* bixbyite In$_{2}$O$_{3}$ [Ia-3, #206], substitutional Mg on the In site neighboring substitutional Sn on the In site (Mg$_\text{In}$–Sn$_\text{In}$), charge +1, spin 1/2, on the In site with 6 O at a mean 2.18 Å and the In site with 6 O at a mean 2.19 Å, about C1 symmetry, nucleus: In with 6 O at 2.13 to 2.27 Å, 4.64 Å from the atom with the most spin: HSE06 (remark: the isotropic part lacks core polarization) principal ¹¹⁵In hyperfine value (smallest in size) -63.0 MHz, principal ¹¹⁵In hyperfine value (middle in size) -72.8 MHz, principal ¹¹⁵In hyperfine value (largest in size) -73.4 MHz